Simulation summary

r2SCAN predicts that In3P2Sb (space group I4/mmm, no. 139) (external pressure of 3 GPa) has a relative volume variation of -3.846 %.
PBEsol gives the manganese hydride MnH2 (space group I4/mmm, no. 139) (external pressure of 10 GPa) (remark: not the ground state) a relative volume variation of -11.47 %.
r2SCAN gives the V-Mo-Ni compound V2MoNi (space group P4/mmm, no. 123) (external pressure of 3 GPa) a relative volume variation of -1.297 %.
r2SCAN gives Si4CSn3 (space group R3m, no. 160) (external pressure of 3 GPa) a relative volume variation of -3.875 %.
r2SCAN gives the Mn-Ru-Ga compound Mn2RuGa (space group P4/mmm, no. 123) (external pressure of 2 GPa) a relative volume variation of -1.275 %.
r2SCAN predicts that the tungsten silicide W5Si3 (space group I4/mcm, no. 140) (external pressure of 6 GPa) has a relative volume variation of -1.988 %.
r2SCAN predicts that Rh2Pd3 (space group R-3m) (at 2 GPa) has a relative volume variation of -0.894 %.
r2SCAN+D3(BJ) predicts that Pt3ZrTeSe7 (space group P3m1, no. 156) (external pressure of 1.5 GPa) has a relative volume variation of -4.346 %.
r2SCAN+D3(BJ) gives C4H8N3O4As (space group P1, no. 1) (external pressure of 0.5 GPa) a relative volume variation of -3.104 %.
r2SCAN predicts that the Pt-Au-Ag-In compound PtAu2AgIn2 (space group R3m, no. 160) (external pressure of 4.5 GPa) has a relative volume variation of -4.089 %.
r2SCAN+D3(BJ) gives C10H6O6 (space group C2/c, no. 15) (external pressure of 6 GPa) a relative volume variation of -18.17 %.
r2SCAN gives In6Al2Sb3As5 (space group R3m, no. 160) (external pressure of 4 GPa) a relative volume variation of -6.191 %.
r2SCAN gives the yttrium copper silicide YCuSi (space group P4/nmm, no. 129) (external pressure of 3 GPa) a relative volume variation of -2.791 %.
r2SCAN predicts that the Co-Cu-In compound CoCuIn (space group I4mm, no. 107) (external pressure of 8 GPa) has a relative volume variation of -4.709 %.
r2SCAN gives In3Al2P3As2 (space group R3m, no. 160) (external pressure of 1 GPa) a relative volume variation of -1.356 %.
r2SCAN gives the Fe-Co-Pd-Ni compound Fe2CoPd3Ni2 (space group R3m, no. 160) (external pressure of 3 GPa) a relative volume variation of -1.538 %.